Simulation summary

Formula & Symmetry & System & Method & Remark & Result \\
\hline
TiMo$_{3}$STe$_{7}$ & Pm & - & LDA & - & density of states N(E) averaged over approximately E$_{F}$ ± 0.4 eV 0.477 states/eV per atom \\
MgPtTe & F-43m & neutral Mg-on-Pt antisite, 24-atom cell & PBEsol & - & density of states N(E) averaged over approximately E$_{F}$ ± 0.4 eV 0.294 states/eV per atom \\
TaNb$_{2}$CN$_{2}$ & P3m1 & B at the C position (site 1 of 2), site fraction 1/8 & SOGGA & - & density of states N(E) averaged over approximately E$_{F}$ ± 0.4 eV 0.330 states/eV per atom \\
YB$_{4}$ (yttrium tetraboride) & P4/mbm & Ag at the Y position, site fraction 1/8 & HSE06 & - & density of states N(E) averaged over approximately E$_{F}$ ± 0.4 eV 0.111 states/eV per atom \\
Ba$_{5}$Au$_{2}$Ga & Fmmm & Ag at the Au position, site fraction 1/8 & HSE12s & - & density of states N(E) averaged over approximately E$_{F}$ ± 0.4 eV 0.885 states/eV per atom \\
PtPdNi$_{2}$ & P4/mmm & neutral Pd-site vacancy, 32-atom supercell & r2SCAN & - & density of states N(E) averaged over approximately E$_{F}$ ± 0.4 eV 1.105 states/eV per atom; DOS spin polarization near E$_{F}$ -64.12 %; maximum site-projected spin moment 0.924 μB \\
Y$_{2}$Au$_{3}$Al$_{4}$Sn & P-4m2 & - & LDA & - & density of states N(E) averaged over approximately E$_{F}$ ± 0.4 eV 0.324 states/eV per atom \\
ThSi2-type YSi2 & I41/amd & Ca substituting for Y, 1 in 10 & N12 & - & density of states N(E) averaged over approximately E$_{F}$ ± 0.4 eV 0.429 states/eV per atom \\
Ru$_{4}$Co$_{4}$Cu$_{8}$Al$_{15}$Cd & I4mm & - & SCAN & - & density of states N(E) averaged over approximately E$_{F}$ ± 0.4 eV 0.306 states/eV per atom; DOS spin polarization near E$_{F}$ -4.77 %; maximum site-projected spin moment 0.700 μB \\
RhCoCuAl$_{3}$ & C2 & - & vdW-DF-cx & - & density of states N(E) averaged over approximately E$_{F}$ ± 0.4 eV 0.463 states/eV per atom \\
Au3Ag12Cu & P4/mmm & - & r2SCAN+SOC & doubtful & density of states N(E) averaged over approximately E$_{F}$ ± 0.4 eV 0.281 states/eV per atom \\
Hf$_{3}$Rh$_{2}$Al$_{3}$ & P-62m & In at the Al position, site fraction 1/9 & HISS & - & density of states N(E) averaged over approximately E$_{F}$ ± 0.4 eV 0.343 states/eV per atom \\